DFT results

Calculations on the reaction NH3(g) → NH2* + H* (dissociative adsorption) at two neighbouring top atoms (bare Si and bare Si) on 4H-SiC(0001) with H on all other sites (cell cross-section 0.98 nm² parallel to the surface) with HSE06-D3(BJ)//r2SCAN+rVV10 (remark: r2SCAN+rVV10 missed its lab check on barriers; a spin crossing wasn't calculated; its electronic state is in doubt) yield a transition state energy with respect to the isolated reactants of -1.79 eV.

Calculations on a surface Ru atom (bonded to 6 Al and 4 Ru, and to Ti of the adsorbate; 0.1 Å below the adsorbate-free surface's top heavy atom) beside reacted TiCl4 (split into Cl3Ti (on Al and Ru) and Cl (on Al and Ru)) on bare RuAl (110) substrate (coverage = 1.00/nm2) with r2SCAN ΔSCF on r2SCAN+rVV10 geometries (remark: its lab check passed, but had no case like this; other products may be lower) yield a ΔBE(Ru 3d5/2) vs. the substrate peak of 0.46 eV, an initial-state term of ΔEB(Ru 3d5/2) relative to the substrate line of 0.19 eV and a ΔBE_final(Ru 3d5/2) vs. substrate peak of 0.27 eV.

With HSE06 on r2SCAN geometries, we obtain for an O atom (bonded to 1 In and 2 Zn; 3.46 Å from the defect) at an O vacancy holding one H (charge +1; as H on metal; the missing O was bonded to 1 In and 2 Zn; nearest metals Zn at 1.5 Å, Zn at 1.6 Å, In at 2.5 Å, Ga at 2.9 Å and Zn at 3.4 Å) in low-density amorphous structure of InGaZnO₄ at 5.53 grams per cubic centimetre (remark: such values missed their lab check; a learned potential made the glass) a ¹⁷O quadrupolar coupling constant C_Q of 5.44 MHz.

Calculations on the gas-phase reaction SiCl3(OiPr) → SiCl3 + OiPr with PBE0-D3(BJ) yield a d(Si-O) to the leaving ligand in the reactant of 1.604 Å, a total Wiberg-Mayer bond order to the leaving ligand of 0.81, a relaxed force constant of the bond that breaks of 538 N/m, a net charge on the dissociating ligand in the undissociated reactant from Bader analysis of -0.79 e and a ΔE_elec for dissociation into unrelaxed fragments of 490 kJ/mol.

Calculations on the gas-phase ion-pair formation e⁻ + HfF2(NH3) → HfF(NH3)⁺ + F⁻ + e⁻ with PBE0-D3(BJ)//ωB97X-D3(BJ) (remark: not checked against measurements; the spin-orbit correction may lower a closed shell slightly too much) yield a 0 K thermochemical limit for the reaction of 9.22 eV.

With ωB97X-D3(BJ), we obtain for the gas-phase ligand exchange TaI5 + SiH2Cl2 → TaHI4 + SiHCl2I a Ta–H internuclear separation for the new bond in the first-listed product of 1.72 Å, a Ta–H Mayer bond order in the first product (new bond) of 0.93, a Hirshfeld partial charge on the Ta atom of the first product of 0.34 e, a new Si–I bond length in the second product of 2.40 Å, a second-product Mayer bond order for the newly created Si–I bond of 1.21 and a Hirshfeld partial charge q(Si) in the second product of 0.30 e.

With ωB97M-V//r2SCAN+rVV10, we obtain for an inhibitor layer of methoxytrimethylsilane (bound by SiMe3(OMe) + H* → SiC3H9* + CH4O) on amorphous Al2O3 with 7.2 OH per nm² (1.11 nm² cell) (remark: r2SCAN+rVV10 missed its lab check on layers' densities and losses; one patch of a glass that a learned potential made; sensitive to the site; the slab has a lower form; this layer may not form) a ΔE per molecule added, θ = 0 → 0.9 nm⁻² of -0.58 eV, a ΔE per molecule added, θ = 0.9 → 1.8 nm⁻² of -0.60 eV, a ΔE per molecule added, θ = 1.8 → 2.7 nm⁻² of -0.52 eV and a ΔE per molecule added, θ = 2.7 → 3.6 nm⁻² of 0.07 eV.

Calculations on the CoH₂⁺ (rearranged) + F + 2e⁻ channel in the electron ionization of gas-phase CoH₂F with B2GP-PLYP-D3(BJ)//ωB97X-D3(BJ) (remark: not checked against measurements; a ground state's spin is unsure; a species has a lower, rearranged form) yield a 0 K thermochemical limit for the reaction of 10.42 eV.

Calculations on an ordered monolayer of the alcohol C4H10O (R-OH → RO* + ½ H2, R = butyl) on clean Ru(0001) (molecules packed at 3.97 per nm², 1 to a cell) with rev-vdW-DF2 (remark: this kind of calculation missed its lab check) yield a monolayer thickness (top atom of the uncoated surface to top atom of the molecules, excluding H) of 5.6 Å.

With r2SCAN + T-matrix and Boltzmann transport, we obtain for argon in an interstitial position in Si (neutral, defect concentration 1 × 10²⁰ cm⁻³) (remark: this method missed its lab check) a κph at T = 200 K of 132 W/m-K, a κph at T = 400 K of 66.4 W/m-K and a κph at T = 600 K of 46.0 W/m-K.

With HSE06, we obtain for a single oxygen vacancy with an added NH unit near the amorphous HfO₂/amorphous In₂O₃ heterointerface (1.0 angstroms inside the HfO₂ (amorphous) from interface 1) (remark: one site in one model; the passivant doesn't stay bonded at the defect; its depth differs with its charge) a total spin magnetic moment (q = +4) of 2 Bohr magnetons and a largest atomic Hirshfeld spin population, on N, charge state +4 of 0.98 Bohr magnetons.

Calculations on 4H-SiC (space group P6₃mc) in which N replaces 2.78% of the Si atoms (1.3×10²¹ cm⁻³) (neutral impurity under periodic boundary conditions, cubic-like (k) site surrounded by 4 C, site-symmetry group m (Cs), cell held at the undoped r2SCAN lattice, without spin-orbit coupling) with LAK on r2SCAN geometries (remark: not checked against measurements; another form is close in energy, and other methods may prefer it; the valence band edge is ill-defined) yield a ΔE on doping, lowest split VBM level (minority spin) of -0.330 eV, a minority-spin spectral weight carried by the lowest level arising from the splitting of the valence band maximum (VBM) of 17 %, a ΔE on doping, 2nd-lowest split VBM level (minority spin) of 0.007 eV, a minority-spin spectral weight of the second-lowest level of the split valence band edge of 48 %, a shift on doping of the third-lowest level into which the valence band edge splits (minority spin) of 0.640 eV and a spectral weight of the third-lowest level into which the valence band edge splits (minority spin) of 23 %.

With r²SCAN, we obtain for wz-GaN:Ca,Zr with 25% Ca and 25% Zr as percentages of all cation sites (0 GPa, Ga₂₄Ca₁₂Zr₁₂N₄₈ quasirandom supercell, single configuration, one polar domain) (remark: not checked against measurements) an elastic stiffness constant C11 of 208 GPa, an elastic stiffness constant C12 of 120 GPa, an elastic stiffness constant C13 of 105 GPa, an elastic stiffness constant C33 of 150 GPa and an elastic stiffness constant C44 of 62 GPa.

Calculations on the second saddle point along the reaction path for Ga–As bond rupture by HCl in water-solvated GaCl₂(H₂O)-AsH₂ (cluster model for GaAs) (3 further explicit waters, etchant at 1 mol/L, its parts already together, a path on which the metal first binds the new group; at this point: H transfer) with B3LYP-D4/C-PCM yield a Ga(central)–As(leaving) bond length of 2.438 Å and an imaginary-mode frequency νi (magnitude) of 820 1/cm.

Calculations on SiH₂I₂(ads) on hex. MoSi₂(101̄1) (Si-term.) with detailed balance with unit sticking on r2SCAN+rVV10//rev-vdW-DF2 (remark: the same calculation in rev-vdW-DF2 missed its lab check on binding energies) yield a log₁₀ of the desorption rate coefficient in s⁻¹ at 200 °C of 10.6, a log₁₀ of the desorption rate coefficient in s⁻¹ at 300 °C of 11.6 and a log₁₀ of the desorption rate coefficient in s⁻¹ at 400 °C of 12.3.

With r2SCAN with HSE06 band edges + a polaron self-interaction correction, we obtain for arsenic at the tantalum position in LiNbO3-type LiTaO₃ (under the most favourable growth conditions for the dopant, Δμ_As = -0.26 eV and Δμ_Ta = -6.03 eV relative to the elemental phases) (remark: not checked against measurements) an E_f(q = +1, EF = E_VBM) of 0.08 eV.